[r²SCAN+U] magnesium vanadium oxide MgVO3 [Cmcm, orthorhombic]: bulk modulus = 120 GPa
[r²SCAN+rVV10] Mo2SBr2 [Cmcm, orthorhombic]: energy of formation = -0.82 eV per atom
[r²SCAN+U] cadmium platinum oxide Cd2Pt3O8 [C2/m, monoclinic]: density = 9.34 g/cm³, energy above competing phases = 27 meV/atom
[r²SCAN] zinc tantalum nitride Zn2TaN3 [Cmc2_1, orthorhombic]: theoretical least direct gap = 2.73 eV
[Boltzmann equation in r²SCAN+rVV10, with Hg's mass set to 112.4] MgHgSe2 [Pmn21], temperature: 300, mass of: Hg, mass: 112.4: share of the lattice thermal conductivity that is tunnelling between modes at 300 K by the Boltzmann equation in r2SCAN, with one element's mass changed = 13.05 %, share of the heat-carrying phonons' scattering that is by four-phonon collisions at 300 K by the Boltzmann equation in r2SCAN, with one element's mass changed = 35.8 %, free path beyond which half of the heat is carried at 300 K by the Boltzmann equation in r2SCAN, with one element's mass changed = 7.3 nm, lattice thermal conductivity along a at 300 K by the Boltzmann equation in r2SCAN, with one element's mass changed = 1.27 W/(m K), lattice thermal conductivity along b at 300 K by the Boltzmann equation in r2SCAN, with one element's mass changed = 0.65 W/(m K), lattice thermal conductivity along c at 300 K by the Boltzmann equation in r2SCAN, with one element's mass changed = 0.88 W/(m K)
[r²SCAN] Ti(CO3)2 [Pa-3, cubic], (111) surface plane: surface energy = 0.65 J/m²
[vdW-DF3-opt2] LiBa2Cu [P63/mmc]: theoretical band gap = 0.00 eV
[AMSET without the carriers' screening of phonons (r²SCAN's bands fitted to HSE06's, with spin-orbit coupling)] In2Te2S [Cc, monoclinic], temperature: 600, bands: hse06, carriers: electrons, doping: 19: mobility of electrons at 600 K by AMSET = 76 cm²/(V s), mobility of electrons at 600 K by AMSET along the second-best axis = 73 cm²/(V s), share of polar phonons in the pure crystal's scattering of electrons at 600 K = 96 %, rate at which polar phonons scatter electrons in the pure crystal at 600 K = 98.7 per ps, mobility with 10¹⁹ electrons per cm³ at 600 K by AMSET = 61 cm²/(V s), conductivity with 10¹⁹ electrons per cm³ at 600 K by AMSET = 97 S/cm
[r²SCAN] zirconium tin oxide ZrSn2O6 [P-31m, trigonal], (10-12) surface plane: surface energy = 1.31 J/m²
[r²SCAN's bands fitted to HSE06's (with spin-orbit coupling)] ScVO2(SeO3)2 [P21/c]: band gap of the bands used, in HSE06 with spin-orbit coupling = 4.06 eV
[r²SCAN] iron silicide Fe5Si [P-3m1, trigonal]: mean ε2 of the transitions between bands from 800 to 2500 nm = 34.6, mean absorption of a small sphere in water from 700 to 1350 nm = 4.9 μm² per μm³, mean absorption of a small sphere in water from 400 to 700 nm = 16.6 μm² per μm³
[r²SCAN+rVV10] La2In3Bi3 intermetallic [Pmmm, orthorhombic]: volume = 28.9 Å³ per atom